Computed values

With r2SCAN, we obtain for Cu₃MnTe₂S₂ (Cmm2) a calculated density of 5.26 g/cm^3, an energy above the lowest-energy combination of other phases of 72 meV/atom, a cohesive energy (E_coh) of 3.49 eV atom⁻¹ and a DOS(E_F) of 0.37 per eV per atom.

With r2SCAN, we obtain for Ni₆GaP₂ (P6̄2m) a calculated density of 7.97 g/cm^3, a cohesive energy (E_coh) of 4.59 eV atom⁻¹ and a DOS(E_F) of 0.226 per eV per atom.